Computed values

product complex (PC) for WCl5 + N2H4 → W(NH2NH)Cl4 + HCl (protolysis, gas phase), doublet by PW6B95-D3(BJ)//ωB97X-D3(BJ) (remark: not checked against measurements; strong spin-orbit coupling is left out) => enthalpy at 298 K relative to the separated reactants -67.8 kJ/mol
TiHCl3···AlH2(CH3) product complex formed by gas-phase ligand exchange between Ti(CH3)Cl3 and AlH3, singlet by PW6B95-D3(BJ)//ωB97X-D3(BJ) (remark: not checked against measurements) => enthalpy at 298 K relative to the separated reactants -97.7 kJ/mol
association complex formed by RhCl(CO)2 and AlH3 in the gas phase before they exchange ligands to yield RhH(CO)2 and AlH2Cl, singlet by ωB97M-V//ωB97X-D3(BJ) (remark: not checked against measurements) => enthalpy at 298 K relative to the separated reactants -158.6 kJ/mol
the reactant complex of the gas-phase ligand exchange RhCl(CO)2 + SiH3N(CH3)2 → Rh(N(CH3)2)(CO)2 + SiH3Cl, singlet by ωB97M-V//ωB97X-D3(BJ) (remark: not checked against measurements) => enthalpy at 298 K relative to the separated reactants -137.6 kJ/mol
association complex formed by RhCl(CO)2 and Si2H6 in the gas phase before they exchange ligands to yield RhH(CO)2 and SiH3SiH2Cl, singlet by ωB97M-V//ωB97X-D3(BJ) (remark: not checked against measurements) => enthalpy at 298 K relative to the separated reactants -96.1 kJ/mol
Ti(CH3)F3···Al(CH3)2F product complex formed by gas-phase ligand exchange between TiF4 and Al(CH3)3, singlet by PBE0-D3(BJ)//ωB97X-D3(BJ) (remark: not checked against measurements) => enthalpy at 298 K relative to the separated reactants -120.6 kJ/mol
GaH(CH3)2···BH2CH3 product complex formed by gas-phase ligand exchange between Ga(CH3)3 and BH3, singlet by ωB97M-V//ωB97X-D3(BJ) (remark: not checked against measurements) => enthalpy at 298 K relative to the separated reactants -139.0 kJ/mol
the product complex of the gas-phase ligand exchange RhCl(CO)2 + Zn(C2H5)2 → Rh(C2H5)(CO)2 + Zn(C2H5)Cl, singlet by PBE0-D3(BJ)//ωB97X-D3(BJ) (remark: not checked against measurements) => enthalpy at 298 K relative to the separated reactants -160.0 kJ/mol
reactant complex of the gas-phase oxidative addition CoCp(CO) + NH3 → CoH(NH2)Cp(CO), triplet by ωB97M-V//ωB97X-D3(BJ) (remark: not checked against measurements) => enthalpy at 298 K relative to the separated reactants -53.8 kJ/mol
reactant complex of the gas-phase oxidative addition MoCp(CO)(NO) + CH3OH → MoH(CH3O)Cp(CO)(NO), singlet by r²SCAN-D4//ωB97X-D3(BJ) (ωB97X-V for some structures) (remark: not checked against measurements) => enthalpy at 298 K relative to the separated reactants -108.3 kJ/mol
association complex formed by AlH(CH3)2 and BH3 in the gas phase before they exchange ligands to yield AlH2(CH3) and BH2CH3, singlet by PW6B95-D3(BJ)//ωB97X-D3(BJ) (remark: not checked against measurements) => enthalpy at 298 K relative to the separated reactants -182.8 kJ/mol
reactant complex of the gas-phase reaction WCl5 + cyclo[NHSiH2NHSiH2] → W(cyclo[NSiH2NHSiH2])Cl4 + HCl, doublet; second reactant: a molecular model of a silazane ring of two Si; surface modeled: silicon nitride by PBE0-D3(BJ)//ωB97X-D3(BJ) (remark: not checked against measurements; a structure keeps a stray imaginary mode; strong spin-orbit coupling is left out) => enthalpy at 298 K relative to the separated reactants -104.9 kJ/mol
ligand-exchange intermediate for InCl3(g) + AlI3(g) → InCl2I(g) + AlClI2(g), singlet, with both the old and the new bonds by PW6B95-D3(BJ)//ωB97X-D3(BJ) (remark: not checked against measurements) => enthalpy at 298 K relative to the separated reactants -131.4 kJ/mol
the reactant complex of the gas-phase abstraction MoH2Cp2 + O → MoHCp2 + OH, triplet by PBE0-D3(BJ)//ωB97X-D3(BJ) (remark: not checked against measurements) => enthalpy at 298 K relative to the separated reactants -125.6 kJ/mol
RhH(CH2CHCH2)2···BH2CH2CHCH2 product complex formed by gas-phase ligand exchange between Rh(CH2CHCH2)3 and BH3, singlet by PW6B95-D3(BJ)//ωB97X-D3(BJ) (remark: not checked against measurements) => enthalpy at 298 K relative to the separated reactants -109.6 kJ/mol
ligand-exchange intermediate for MoBr4(g) + Al(CH3)2Cl(g) → MoBr3Cl(g) + Al(CH3)2Br(g), triplet, with both the old and the new bonds by ωB97M-V//ωB97X-D3(BJ) (remark: not checked against measurements) => enthalpy at 298 K relative to the separated reactants -73.4 kJ/mol
reactant complex of the gas-phase reaction Zr(N(CH3)2)4 + SiH(NH2)3 → ZrH(N(CH3)2)3 + Si(NH2)3(N(CH3)2), singlet; second reactant: a molecular model of a hydride on nitride; surface modeled: silicon nitride by PBE0-D3(BJ)//ωB97X-D3(BJ) (remark: not checked against measurements) => enthalpy at 298 K relative to the separated reactants -51.4 kJ/mol
association complex formed by RuF5 and SiH2Cl2 in the gas phase before they exchange ligands to yield RuClF4 and SiH2ClF, quartet by r²SCAN-D4//ωB97X-D3(BJ) (remark: not checked against measurements) => enthalpy at 298 K relative to the separated reactants -88.1 kJ/mol
the reactant complex of the gas-phase oxidative addition Ru(CO)3 + H2O → RuH(OH)(CO)3, singlet by PW6B95-D3(BJ)//ωB97X-D3(BJ) (remark: not checked against measurements) => enthalpy at 298 K relative to the separated reactants -88.6 kJ/mol
reactant complex of the gas-phase protolysis Rh(C2H4)2Cp + HCOOH → Rh(C2H4)2(HCOO) + CpH, singlet by r²SCAN-D4//ωB97X-D3(BJ) (remark: not checked against measurements) => enthalpy at 298 K relative to the separated reactants -38.0 kJ/mol
product adduct of the vapor-phase abstraction step TaF5 + SiH3 → TaF4 + SiH3F, doublet by ωB97M-V//ωB97X-D3(BJ) (remark: not checked against measurements; strong spin-orbit coupling is left out) => enthalpy at 298 K relative to the separated reactants -88.9 kJ/mol
association complex formed by TaBr5 and AlCl3 in the gas phase before they exchange ligands to yield TaBr4Cl and AlBrCl2, singlet by PW6B95-D3(BJ)//ωB97X-D3(BJ) (remark: not checked against measurements) => enthalpy at 298 K relative to the separated reactants -59.8 kJ/mol
the reactant complex of the gas-phase reaction MoOCl4 + Si(OOH)(OSiH3)3 → MoO(OOSi(OSiH3)3)Cl3 + HCl, singlet; second reactant: a molecular model of a hydroperoxide; surface modeled: silica by PBE0-D3(BJ)//ωB97X-D3(BJ) (remark: not checked against measurements) => enthalpy at 298 K relative to the separated reactants -54.7 kJ/mol
intermediate of the gas-phase abstraction MoO2Br2 + SiH3 → MoO2Br + SiH3Br, doublet, with both the old and the new bonds, off the path by PW6B95-D3(BJ)//ωB97X-D3(BJ) (remark: not checked against measurements) => enthalpy at 298 K relative to the separated reactants -98.9 kJ/mol